Calculated properties

At the r²SCAN ΔSCF on r²SCAN+rVV10 geometries level, an N atom (in C6H18N3Zr; bonded to 2 C and Zr; one of 3 alike) of reacted Zr(NMe2)4 (split into C6H18FN3Zr (with F from the slab, with no bond to the surface) and C2H6N (on Si)) on β-Si3N4(0001) slab with 6.0 F and 6.0 NH per nm² on its surface (adsorbed at a surface density of 0.67 × 10¹⁴ per cm²) (remark: its lab check passed, but had no case like this; other products may be lower) shows a BE(N 1s) relative to E_vac of the surface prior to adsorption (single-line experimental calibration) of 403.27 eV, a N 1s relative binding energy (substrate line set to zero) of 0.56 eV, a N 1s core-level shift excluding final-state screening, relative to the same line of the substrate of 0.32 eV and a final-state contribution to the N 1s core-level shift relative to the substrate peak of 0.24 eV.
According to r²SCAN ΔSCF on r²SCAN+rVV10 geometries, an N atom (bonded to 2 H and C, and to Hf of the surface) of intact adsorbed MeNH2 on amorphous HfO2 with 6.7 OH per nm² (coverage 0.84 per nm²) (remark: its lab check passed, but had no case like this; one small patch, and a learned potential made the glass) has a BE(N 1s) relative to E_vac of the surface prior to adsorption (single-line experimental calibration) of 404.91 eV.